Q: What does r2SCAN give for titanium disilicide (TiSi2) in Cmcm (C49 structure, axes a < c < b, shear on (010) along [001], all other stresses relaxed)?
A: The true shear stress (at 1.4% shear strain) is 1.81 GPa, the true shear stress (at 3.5% shear strain) is 4.49 GPa, the true shear stress (at 7% shear strain) is 8.76 GPa, the true shear stress (at 10.5% shear strain) is 12.5 GPa, the true shear stress (at 14% shear strain) is 15.3 GPa and the true shear stress (at 17.5% shear strain) is 16.4 GPa.

Task: estimate the r2SCAN result for cadmium(II) telluride (CdTe) in F-43m (pure shear stress on the (111) plane in the [-1-12] direction).
Answer: true shear stress (at 1.4% shear strain) 0.15 GPa, true shear stress (at 3.5% shear strain) 0.39 GPa, true shear stress (at 7% shear strain) 0.82 GPa, true shear stress (at 10.5% shear strain) 1.29 GPa, true shear stress (at 14% shear strain) 1.79 GPa and true shear stress (at 17.5% shear strain) 2.30 GPa

Q: What does RPBE give for beryllium telluride (BeTe) in F-43m (pure shear stress on the (111) plane in the [1-10] direction)?
A: The true shear stress (at 38.5% shear strain) is 7.25 GPa and the true shear stress (at 40.2% shear strain) is 6.99 GPa.

Task: estimate the r2SCAN result for an ordered alloy with N substituting for 1 of 8 P atoms in indium monophosphide (InP) in F-43m (neutral In8P7N supercell, space group F-43m, (111)[11-2] shear, all other stress components relaxed).
Answer: true shear stress (at 1.4% shear strain) 0.37 GPa, true shear stress (at 3.5% shear strain) 0.88 GPa, true shear stress (at 7% shear strain) 1.65 GPa, true shear stress (at 10.5% shear strain) 2.30 GPa, true shear stress (at 14% shear strain) 2.84 GPa and true shear stress (at 17.5% shear strain) 3.27 GPa

Q: What does r2SCAN give for WC in P-6m2 (WC-type structure, in shear on (11-22) along [-1-123], other stresses relaxed)?
A: The true shear stress (at 21% shear strain) is 69.7 GPa, the true shear stress (at 24.5% shear strain) is 75.9 GPa, the true shear stress (at 28% shear strain) is 78.0 GPa and the true shear stress (at 31.5% shear strain) is 76.3 GPa.

Task: estimate the PBEsol result for Ru in Fm-3m (in shear on (111) along [-1-12], other stresses relaxed).
Answer: true shear stress (at 1.4% shear strain) 2.19 GPa, true shear stress (at 3.5% shear strain) 5.57 GPa and true shear stress (at 7% shear strain) 11.8 GPa

Q: What does r2SCAN give for InAs in F-43m (in shear on (111) along [11-2], other stresses relaxed)?
A: The true shear stress (at 42% shear strain) is 3.72 GPa.

Q: What does r2SCAN give for CoSi2 in Fm-3m (fluorite-type structure, in shear on (111) along [11-2], other stresses relaxed) (remark: past the first instability in r2SCAN)?
A: The true shear stress (at 21% shear strain) is 17.2 GPa, the true shear stress (at 24.5% shear strain) is 19.1 GPa, the true shear stress (at 28% shear strain) is 20.1 GPa, the true shear stress (at 31.5% shear strain) is 20.5 GPa, the true shear stress (at 33.2% shear strain) is 20.3 GPa and the true shear stress (at 35% shear strain) is 19.8 GPa.

Q: What does PBEsol give for niobium(III) nitride (NbN) in Fm-3m ((110)[1-10] shear at a constant hydrostatic pressure of 8 GPa, other stress components relaxed, stress and strain relative to the hydrostatic state) (remark: in r2SCAN the structure is unstable, or nearly so, even before it's strained)?
A: The true shear stress (at 1.4% shear strain) is 4.65 GPa, the true shear stress (at 3.5% shear strain) is 10.9 GPa, the true shear stress (at 7% shear strain) is 20.1 GPa, the true shear stress (at 10.5% shear strain) is 27.1 GPa, the true shear stress (at 14% shear strain) is 30.8 GPa and the true shear stress (at 17.5% shear strain) is 32.2 GPa.